tetragonal germanium(IV) oxide, Tc at the Ge position (Tc_Ge), net magnetization 3 μB (q = 0), 2 μB (q = -1) by DD-r²SCAN (remark: such values missed their lab check) -> vertical photoluminescence energy for electron capture at charge 0 0.07 eV, vertical optical transition energy for electron ionization at q = -1 1.52 eV, vertical transition energy for radiative hole capture, initial charge state -1 3.48 eV, vertical photoionization energy for hole emission from charge state 0 4.93 eV
monoclinic hafnium(IV) oxide [P21/c], Si–Nb defect pair (Si_Hf–Nb_Hf), net magnetization 0 μB (q = +1), 1 μB (q = 0) by HSE06 (remark: the host also self-traps holes; such energies were too low in their lab check) -> vertical transition energy for radiative hole capture, initial charge state 0 3.15 eV, vertical photoionization energy for hole emission from charge state +1 4.99 eV
zinc-blende ZnS [F-43m], Pb at the Zn position (Pb_Zn), net magnetization 1 μB (q = +1), 0 μB (q = 0) by DD-r²SCAN (remark: such values missed their lab check) -> vertical photoluminescence energy for electron capture at charge +1 2.10 eV, vertical optical transition energy for electron ionization at q = 0 3.00 eV, vertical transition energy for radiative hole capture, initial charge state 0 0.93 eV, vertical photoionization energy for hole emission from charge state +1 1.83 eV
Si (elemental silicon), O–Te defect pair (O_i–Te_Si), net magnetization 1 μB (q = +1), 0 μB (q = 0) by HSE06 (remark: depends on the cell's size; such energies were too low in their lab check) -> vertical photoluminescence energy for electron capture at charge +1 0.09 eV, vertical optical transition energy for electron ionization at q = 0 0.11 eV, vertical transition energy for radiative hole capture, initial charge state 0 1.03 eV, vertical photoionization energy for hole emission from charge state +1 1.05 eV
beta-Ga2O3 [C2/m], Sn on Ga's site next to a vacancy of O, on the Ga site with 4 O neighbours at a mean 1.84 Å and the O site with 3 Ga neighbours at a mean 1.91 Å, net spin 1 μB at charge +2 and 0 μB at charge +1, in a metastable form at charge +2 by HISS (remark: one charge is never the lowest (negative U); the pair isn't bound at some charges; the host also self-traps holes; such values missed their lab check) -> vertical transition energy for radiative hole capture, initial charge state +1 0.69 eV, vertical photoionization energy for hole emission from charge state +2 2.96 eV
baddeleyite (zirconium(IV) oxide), C interstitial defect (C_i), net spin moment: 1 μB for charge -1, 0 μB for charge -2, metastable defect configuration for charge -2 by HISS (remark: one charge is never the lowest (negative U); the host also self-traps holes; such values missed their lab check) -> vertical transition energy for radiative hole capture, initial charge state -2 3.12 eV, vertical photoionization energy for hole emission from charge state -1 5.65 eV
sapphire (aluminum(III) oxide), Tc at the Al position (Tc_Al), net magnetization 2 μB (q = 0), 1 μB (q = -1) by HISS (remark: such values missed their lab check) -> vertical photoluminescence energy for electron capture at charge 0 2.23 eV, vertical optical transition energy for electron ionization at q = -1 4.51 eV, vertical transition energy for radiative hole capture, initial charge state -1 4.94 eV, vertical photoionization energy for hole emission from charge state 0 7.21 eV
anatase (titanium(IV) oxide), Co at the Ti position (Co_Ti), net magnetization 4 μB (q = -1), 3 μB (q = -2) by HISS (remark: the host also self-traps holes; such values missed their lab check) -> vertical transition energy for radiative hole capture, initial charge state -2 1.65 eV, vertical photoionization energy for hole emission from charge state -1 3.64 eV